First-principles data

one-shot HSE06 on r2SCAN+rVV10 orbitals and geometries gives a free-standing (010) film of 5 cation layers cut from monoclinic (P21/c) ZrO2 (bare) (remark: not checked against measurements; it may have no barrier to the lower form; only metastable) a surface energy σ (mean of both faces) of 1.63 J m-2 and an E − E(bulk monoclinic P21/c) of 545.9 meV per cation. HSE06 (relaxed in HSE06) gives H at an interstitial site in amorphous In-Zn oxide (In:Zn = 1:2 at. ratio) (realization no. 2 of the 156-atom cell) (remark: a learned potential made the glass; not checked against measurements; the RPA puts such levels lower in energy; corrected for the glass's own relaxation) a charge transition level ε(+1/-1) below the CBM using the lowest-energy site of each charge state (-1 state restricted to the hydride) of -1.18 eV and a (+1/-1) charge transition level below the conduction band minimum, between the most stable site of each charge state of -0.78 eV. r2SCAN+rVV10 predicts that an unsupported (110) nanosheet of 16 cation layers taken from cubic rock-salt GaN (Fm-3m) (before adsorption) (remark: not checked against measurements; the k-mesh can miss a band edge) has an IP (average of both sides) of 5.54 eV, an electron affinity referenced to the mean vacuum level of the two surfaces of 4.12 eV and a calculated band gap Eg (counting any surface states) of 1.42 eV. DFT (PBEsol) gives randomly placed interstitial H atoms in NiSi [Pnma] (c = 6.2/100 per lattice site) an RMS atomic displacement from lattice sites of 0.05 angstrom, a largest principal strain against the perfect crystal at equal volume (in any cell, uncertain by up to 2 points) of 1.9 %, an average number of Si neighbors per interstitial atom of 2 and an average number of Ni neighbors per interstitial atom of 3. DFT (PBEsol) gives Ru_3/β-Mo2N(001) (bare surface) (minimum-energy surface-parallel geometry) a shortest Ru-Ru distance in the cluster of 2.55 angstrom, a shortest distance to a surface N atom of 1.92 angstrom, a Σq_Bader over the cluster atoms of -1.07 e, a net Hirshfeld spin moment of the cluster of 0.0 Bohr magnetons and a cluster adhesion energy referenced to the unrelaxed gas-phase cluster in its supported shape (positive means bound) of 12.82 eV. DFT (PBEsol) gives the band of the Ge-O stretch of O bonded to Ge and Hf (mixed with the Hf-O stretch of O bonded to Ge and Hf; the higher in wavenumber of 2 such; one mode per cell) at the reacting site after the step O-H* + Hf(NMe2)4 → O-Hf(NMe2)3* + HNMe2 on Ge(100)-(2×1) surface made up of H–Ge–Ge–OH dimers with all OH groups on one side of the row (1.3 nm² per periodic cell) (remark: not checked against measurements; the product may have lower forms; rough, from few k-points) an infrared band strength per cell, summed over the two in-plane axes of 220 km/mol. DFT (r2SCAN) gives cobalt at the coincidence-lattice interface of molybdenum (110) with the oxygen-terminated (0001) face of α-quartz SiO2 (on the highest-compression Mo site, 1 solute per 1.19 nm², 17:6 surface-cell ratio, 4.7° in-plane rotation, SiO2 under -0.9% and -4.3% strain) (remark: not checked against measurements; an idealized interface, with no sites tried inside the SiO2; the partner has distorted) a segregation energy relative to a substitutional site in bulk Mo (negative = favorable segregation) of -0.37 eV. DFT (r2SCAN) gives a Ga atom (bonded to 5 O; 2.63 Å from the defect) at interstitial H (charge +1; as a hydroxyl; nearest metals In at 2.6 Å, Ga at 2.6 Å, In at 3.0 Å, Ga at 3.0 Å and Zn at 3.5 Å) in low-density non-crystalline InGaZnO4 (mass density 5.53 g/cm³) (remark: such values missed their lab check; a learned potential made the glass; includes a lasting rearrangement of the glass) a C_Q (e²qQ/h) of ⁷¹Ga of -17.9 MHz and a quadrupolar asymmetry parameter ηQ of 0.59. DFT (r2SCAN) predicts that Th in the Σ5 (001) twist grain boundary of FCC Ir (areal solute density 1/0.74 nm⁻²) (remark: this method missed its lab check) has a solute segregation energy to the lowest-energy site from a substitutional site in bulk Ir (negative if bound) of -2.22 eV. RPBE on r2SCAN geometries gives one impact of a neutral 4 eV Xe atom on bare Pt(111) (incident at 45° from the normal, on a line that passes 1.40 Å from Pt at the top and 1.12 Å from Pt at the top, slab at 0 K, at the moment of the greatest force on the projectile) (remark: not checked against measurements; one trajectory, not a mean) a PE vs. resting slab + distant projectile of 2.44 eV. r2SCAN+rVV10//rev-vdW-DF2 gives the elementary step CN* -> C* + N* on the Mo(321) surface (remark: the same calculation in rev-vdW-DF2 missed its lab check) an intrinsic activation energy of the surface step, from the adsorbed reactant of 1.22 eV. r2SCAN-D4//ωB97X-D3(BJ) predicts that the gas-phase dissociative electron attachment e⁻ + CoHCl → CoCl⁻ + H (remark: not checked against measurements) has a 0 K thermochemical limit for the reaction of 1.05 eV. HSE06 (partly with r2SCAN force constants) + T-matrix and Boltzmann transport gives Ga on the Ge site in zinc-blende Ge0.5Si0.5 (ordered approximant, net defect charge -1 e, 1×10²⁶ defects/m³, e-ph scattering omitted) (remark: the same calculation in r2SCAN missed its lab check on dopants that give free carriers; the real, disordered material conducts heat much less well) a κL (300 K, defect mass perturbation only) of 132 W/mK and a κ_lat at 300 K with the defect modeled as a pure force-constant perturbation of 115 W/mK. ωB97M-V//ωB97X-D3(BJ) predicts that gas-phase SiH4 activation by MoBr4 through oxidative addition to yield MoH(SiH3)Br4 (remark: this method missed its lab check on transition metals' reaction enthalpies; a species has a lower, rearranged form) has a 298 K reaction enthalpy of 131.1 kJ/mol, a Gibbs free energy of the products relative to the reactants at 100 °C and 1 bar of 182.2 kJ/mol, a Gibbs free energy of the products relative to the reactants at 200 °C and 1 bar of 195.7 kJ/mol, a Gibbs free energy of the products relative to the reactants at 300 °C and 1 bar of 208.8 kJ/mol and a Gibbs free energy of the products relative to the reactants at 400 °C and 1 bar of 221.8 kJ/mol. HSE06-D3(BJ)//r2SCAN+rVV10 predicts that the etch step *AlF + HF(g) → *AlF-F + H (on 1 N) (HF splitting its H-F bond) on AlN(0001), with three F for every four top Al atoms (N–Al = 1.91/1.91/1.91/1.91 Å for one N of the site before the step, 1.00 nm² supercell) (remark: one edge is a state of the slab's back; the polar slab has an unscreened field) has a calculated thin-slab energy gap before the reaction step, taking surface states into account of 3.95 eV, a highest occupied level of the slab relative to the vacuum level before reaction of -9.03 eV, a pre-reaction lowest unoccupied energy level of the slab with respect to vacuum of -5.08 eV and a calculated E_gap (thin slab, incl. surface states, products adsorbed) of 3.95 eV. transition-state theory on optB88-vdW//r2SCAN+rVV10 (no better than guessing on published processes) gives the initial uptake of MoCl5 after the inhibitor butanal (100 Pa; a full layer wherever it stays) on bare Mo(110) versus β-Si3N4(0001) with 6.0 OH and 6.0 NH per nm² (precursor at 10 Pa) (remark: r2SCAN+rVV10 missed its lab check on sticking probabilities; first steps on ideal surfaces, not a film's selectivity; the limits are for a further step that takes 1 s or no time; the slab has a lower form; this approach missed its lab check on selectivity; uptake on Mo(110) is rough; uptake on hydroxylated Si3N4 may be too high) a lower bound on log₁₀(r_Mo(110)/r_Si3N4) for hydroxylated Si3N4 at 250 °C of -3.0, a lower bound on log₁₀(r_Mo(110)/r_Si3N4) for hydroxylated Si3N4 at 400 °C of -2.2, a lower bound on log₁₀(r_Mo(110)/r_Si3N4) for hydroxylated Si3N4 at 550 °C of -4.3, an upper limit of lg of the ratio of uptake rates, Mo(110) over hydroxylated Si3N4, at 250 °C of 4.1, an upper limit of lg of the ratio of uptake rates, Mo(110) over hydroxylated Si3N4, at 400 °C of 2.3 and an upper limit of lg of the ratio of uptake rates, Mo(110) over hydroxylated Si3N4, at 550 °C of 1.8. DFT (PBEsol) predicts that the band of the bend of OH bonded to two Hf (the 2nd highest in wavenumber of 4 such; one mode per cell) at the reacting site before the step (O)2HfCl2* + H2O → (O)2HfCl(OH)* + HCl (earlier: HfCl4 binds at O-H and loses Cl as HCl, then the grafted group loses Cl as HCl to another O-H) on OH-covered monoclinic HfO2(-111) (2.3 terminal OH nm⁻², 2.3 bridging OH nm⁻²) (1.3 nm² per periodic cell) (remark: such values missed their lab check in r2SCAN+rVV10) has an ω_harm of 1076 cm⁻¹. B3LYP-D4/C-PCM with no outer waters gives [Ni(C3H5O3)(H2O)4]⁺(aq) (octahedral, triplet, ligand bound by 1 alcohol OH and 1 carboxyl O, protonated at coordinated alcohol O; ligand, in any protonation state: L-lactate) a Ni-O(carboxy) bond length of 2.016 angstrom, a bond length from Ni to the ligand's alcohol OH of 2.069 Å, a length of the shortest Ni–OH₂ bond of 2.085 angstrom and a Ni–H2O bond length (max) of 2.108 angstrom. r2SCAN+rVV10 predicts that wurtzite AlN doped with Y (16.7% of all cation sites), with the dopants filling adjacent c-planes in sequence (no applied stress or strain, modeled with an Al40Y8N48 cell) has a piezoelectrically stiffened longitudinal sound velocity along the c axis of 9.44 km/s. scalar-relativistic r2SCAN predicts that the Kr–W pair (neutral atoms, isolated) (sign convention: + for a positive W end, state: lowest found) has a dipole moment at a separation of 0.8 Å of -2.37 D, a dipole moment at a separation of 0.9 Å of -1.60 D, a dipole moment at a separation of 1 Å of -0.96 D, a dipole moment at a separation of 1.1 Å of -1.38 D, a dipole moment at a separation of 1.2 Å of -0.97 D and a dipole moment at a separation of 1.3 Å of -0.75 D. HSE06 on r2SCAN+rVV10 geometries gives zinc blende AlN doped with 8.33% Y on the cation sites (fully relaxed Al44Y4N48 supercell, one special quasi-random structure) (remark: not checked against measurements) a VBM position with the wurtzite VBM as zero, anion-aligned of 0.09 eV and a conduction-band offset relative to the wurtzite phase, aligned at the anions of -0.92 eV. PBE0-D3(BJ)//ωB97X-D3(BJ) gives the gas-phase dissociation ZnMe(SiH3) → Zn(SiH3) + CH3 (remark: not checked against measurements) a bond dissociation energy D_0 of 2.91 eV. r2SCAN+rVV10 gives the band of the wag of NH2 bonded to Si (mixed with the Si-N stretch of NH2 bonded to Si; 3 modes per cell) at the reacting site before the step N-H* + SiMe3(NMe2) → N-SiMe3* + HNMe2 on Si(100)-(2×1) surface made up of H–Si–Si–NH2 dimers with all NH2 groups on one side of the row (1.2 nm² per periodic cell) (remark: less sure, as it couples to atoms that were held) an intensity-weighted average harmonic wavenumber of 527 cm⁻¹ and a harmonic band position after H → D exchange of 419 cm⁻¹. B3LYP-D4/C-PCM predicts that the transition state in the aqueous cleavage of the W-O bond of WO2(OH)-OWO2OH (a cluster model of WO3) by OH⁻ (2 further explicit waters, etchant at 1 mol/L, hydrolysis; at this point: W-O breaks) has a W–O(leaving group) distance of 2.901 angstrom and an absolute value of the imaginary frequency of 52 cm⁻¹.